Computed values

At the r2SCAN level, the hcp Ru (21-31) twin grain boundary with Ni solute atoms (substituting for Ru, 1.07 solute atoms per nm²) shows a closest Ni-Ru approach of 2.36 Å, a QTAIM (Bader) atomic charge of the Ni solute of -0.02 e and an additional expansion perpendicular to the boundary plane vs. the clean boundary of -0.04 Å.